DFT results

Task: estimate the r²SCAN result for an O atom (neighbours Zn at 1.97 Å (which has 4 O), In at 2.02 Å (4 O), In at 2.23 Å (6 O), In at 2.48 Å (6 O); 2.42 Å from the defect) at an O vacancy (charge +1; the missing O was bonded to 2 In and 2 Zn; nearest metals Zn at 1.8 Å, Zn at 1.9 Å, In at 2.0 Å, In at 2.4 Å and Ga at 3.7 Å) in a-In–Ga–Zn–O with cation ratio In:Ga:Zn = 2:1:1 (remark: a learned potential made the glass; it may ionize in a larger cell; this form is never the stable one in HSE06).
Answer: spin-up minus spin-down s-electron count in the atomic PAW sphere 0.005 electrons and p-orbital spin population in the atom's PAW sphere 0.042 electrons

Q: What does r²SCAN give for a Ga atom (neighbours O at 1.82, 1.83 and 1.88 Å; nearest metal Zn at 2.63 Å; 2.72 Å from the defect) with the most spin in its sphere at an O vacancy holding one H (charge 0; as H on metal; the missing O was bonded to 1 Ga and 2 Zn; nearest metals Zn at 1.5 Å, Zn at 2.1 Å, Ga at 2.7 Å, Ga at 3.0 Å and Ga at 3.4 Å) in non-crystalline Ga-Zn oxide of metal composition Ga:Zn = 1:1 (remark: a learned potential made the glass; this form is never the stable one in HSE06)?
A: The spin-up minus spin-down s-electron count in the atomic PAW sphere is 0.087 electrons, the p-orbital spin population in the atom's PAW sphere is 0.103 electrons and the spin-up minus spin-down d occupation in the atom's PAW sphere is 0.013 electrons.